Calculated properties

formula, symmetry, system, functional, remark, result
adsorbate-free (111) surface of CoSi₂ with Si/Co/Si as its top three atomic layers, -, "C atom (in CH3; bonded to 3 H, and to Si of the surface) of reacted AlMeCl2 (split into AlCl2 (on Co) and CH3 (on Si)), surface coverage 0.91 nm⁻²", RPBE ΔSCF on r²SCAN+rVV10 geometries, "its lab check passed, but had no case like this; other products may be lower", "C 1s BE (vs. E_F, one-point calibration to experiment) 283.08 eV"
rhombohedral bismuth triselenide, -, "Cl substituting for Se, Wyckoff position 6c, coordinated by 3 Bi at an average distance of 2.85 Å", r²SCAN+rVV10, -, "net atomic charge of Cl from Bader analysis, defect charge state +1 -0.63 e"
"TaN(100) (cubic, clean, distorted)", -, "surface N atom (bonded to 5 Ta, and to Zr of the adsorbate; 0.6 Å below the adsorbate-free surface's top heavy atom) beside intact adsorbed ZrCl4, surface coverage 0.65 nm⁻²", r²SCAN on r²SCAN+rVV10 geometries, "the thin slab distorts; the surface is metastable, as it has a lower form", "ground-state QTAIM charge of N -1.83 e; final-state partial charge on N from Bader analysis, including the charge of the core hole -1.50 e"
interstitial O in amorphous InGaZnO₄ (cooling rate of 3 × 10¹² K/s), -, "averaged over sites, E_F = CBM, ½O₂ reference", HSE06 (relaxed in HSE06), "a learned potential made the glass; not checked against measurements, and a related check on crystals missed", defect formation energy E^f[X^q] for q = -1 0.31 eV; defect formation energy E^f[X^q] for q = -2 -1.06 eV
"SiHMe3 adsorbed on hydroxylated bixbyite Y2O3(111), with 3.1 bridging OH per nm²", -, "adsorbed as the whole molecule, 0.52 per square nanometre", r²SCAN+rVV10, "at best metastable, as a reacted form is lower in r2SCAN+rVV10", "surface preparation energy (distortion to the adsorption geometry) 0.05 eV; adsorbate deformation energy 0.02 eV; interaction term of the adsorption energy, with adsorbate and surface in their deformed geometries -0.72 eV; non-local dispersion part of the adsorption energy -0.36 eV"
hydroxylated (101) face of α-cristobalite SiO₂ with 4.9 OH nm⁻² present as single silanols, -, "band of the C-H stretch of CH3 bonded to C (mixed with the antisymmetric C-H stretch of CH2 bonded to C and Zn; one mode per cell) at the reacting site after the step Hf-O-H* + ZnEt2 → Hf-O-ZnEt* + C2H6 (earlier: HfCl4 binds at O-H and loses Cl as HCl, then H2O replaces the grafted group's Cl with OH, releasing HCl (three times)), lateral cell size 1.6 nm²", DFT (PBEsol), "not checked against measurements; another conformer than in r2SCAN+rVV10; the product may have lower forms; rough, from few k-points", in-plane IR intensity per cell (x + y) 2.1 km/mol
"HfO₂(001) (monoclinic, fluorinated, bridging F: 7.6 nm⁻²)", -, "surface Hf atom (bonded to 4 O and 2 F, and to O of the adsorbate; 1.0 Å below the adsorbate-free surface's top heavy atom) beside intact adsorbed iPrOH, surface coverage 0.95 nm⁻²", r²SCAN+rVV10, "one of several forms of this termination; the surface is metastable, as it has a lower form", Hf-O bond length (min) 1.94 Å; largest bond length d(Hf–O) 2.27 Å; Hf-F bond length (min) 2.10 Å; largest bond length d(Hf–F) 2.17 Å; d(Hf–O_ads) 2.23 Å
gas-phase protolysis Ru(CH3)Cp(CO)2 + CH3CH2OH → Ru(CH3CH2O)Cp(CO)2 + CH4, -, -, transition-state theory with Eckart tunneling on ωB97M-V//ωB97X-D3(BJ), this method missed its lab check on rates; another path may be far faster, "log10 per-collision reaction probability (HPL, 100 °C) -34.3; log10 per-collision reaction probability (HPL, 200 °C) -28.3; log10 per-collision reaction probability (HPL, 300 °C) -24.3; log10 per-collision reaction probability (HPL, 400 °C) -21.5"
InAlP₂ (P-4m2) with 6.25% of the P sites occupied by Si (1.4×10²¹ cm⁻³), -, "neutral dopants arranged periodically in an ordered alloy, fixed undoped r2SCAN cell, without spin-orbit interaction", LAK on r²SCAN geometries, the same calculation in HSE06 missed its lab check, "calculated band gap change of the undoped host at the same hole concentration in a jellium background 0.048 eV; hole optical effective mass (undoped host, same hole concentration, jellium background) 0.740 m₀; unscreened intraband plasma energy ħω_p of the undoped host cell charged with an equal number of holes in jellium 1.59 eV"
dipalladium silicide (Pd₂Si), "P-62m, no. 189", "Fe₂P structure, under uniaxial tensile stress along [0001]", DFT (r2SCAN), past the first instability in r2SCAN, lateral strain in the [2-1-10] direction at 42.5% elongation -8.2 %; lateral strain in the [2-1-10] direction at 45% elongation -8.4 %; lateral strain in the [2-1-10] direction at 47.5% elongation -8.5 %; lateral strain in the [2-1-10] direction at 50% elongation -8.7 %
ordered Hf₀.₅Zr₀.₅O₂, "Pc, no. 7", "pair made of W substituting for Hf and an O self-interstitial, polar orthorhombic phase, Hf and Zr in alternate (001) planes, charge +1, spin 1/2, about C1 symmetry, nucleus: O with 2 Zr at 2.02 to 2.16 Å and 1 Hf at 2.09 Å, 2.48 Å from the atom with the most spin", PBEsol on HSE06 geometries, this charge is never the stable one, isotropic ¹⁷O hyperfine constant A_iso -3.60 MHz; ¹⁷O dipolar hyperfine coupling T (A∥ = a_iso + 2T) -5.76 MHz; C_Q(¹⁷O) 1.72 MHz; net spin within the atom's Voronoi cell 0.034 electrons
P on Ge's site with added H near the interface of pseudomorphic Si0.5Ge0.5 on Si(001), -, 3.5 Å from interface 1 on the Si₀.₅Ge₀.₅ side, hybrid DFT (HSE06), one site in one model; the passivant doesn't stay bonded at the defect; not checked against measurements, "hydrogen binding energy relative to the interstitial 8.1 Å inside Si₀.₅Ge₀.₅, with the Fermi level at the valence band maximum of Si₀.₅Ge₀.₅ (positive if bound) -0.01 eV; ΔE_b (positive if bound) with respect to H_i 8.1 Å deep in the Si₀.₅Ge₀.₅, E_F at midgap(Si₀.₅Ge₀.₅) 0.50 eV; hydrogen binding energy (> 0 if bound) relative to the interstitial 8.1 Å within Si₀.₅Ge₀.₅, E_F at the CBM of Si₀.₅Ge₀.₅ 0.50 eV"